First-principles data

- Hf2 S1 Te3 (C2/m): rVV10 E_form -1.0 eV/atom
- barium diselenite (BaSe2O5) (C2/c), ultrathin sheet, 1-layer-thick film: r2SCAN+rVV10 theoretical electronic band gap 3.8 eV
- bcc indium, La at a substitutional site, substituted fraction x = 1/32: PBEsol (remark: doubtful) average DOS within approximately ±0.4 eV of the Fermi level 0.528 states/eV per atom
- intermetallic Ni4Al (Imma): HSE06 (remark: doubtful: it includes the strain energy of another functional's geometry) E_form -0.3 eV/atom
- nickel tin oxide Ni2SnO4 (Fd-3m): MACE-MPA-0 (machine-learned potential) incompressibility 173 GPa
- intermetallic Ca2Pt4ZnSn3 (P-4m2), neutral Pt self-interstitial, supercell size: 30 atoms, reference: pure elements: PBEsol formation energy E_f 0.4 eV
- intermetallic Ta3Cr(110) surface (P4/mmm), 8.9-Å-thick slab: r2SCAN specific surface energy 2.7 J/m^2
- tungsten aluminum oxide WAlO4 (C2/m), O-site Br (site 2 of 3), substituted fraction x = 1/24: LDA total spin magnetic moment of the cell 1 μ_B, maximum atom-resolved spin moment 0.274 μ_B